Simulation summary

formula & space group & system & method & V–O nearest-neighbour bond length for charge -3 [Å] & displacement of V from the lattice site in charge state -3 [Å] \\
\hline
alpha-TeO2 & P41212 & vanadium (V, which isn't a vacancy) on Te's site & DD-RSH-CAM & 1.89 & 0.08 \\